Calculated properties

Task: estimate the r2SCAN+D3(BJ) result for the (110) ordered Sn0.5Ge0.5O2 surface (I41md, #109) (thickness t = 9.2 Å).
Answer: E_vac − E_CBM 5.96 eV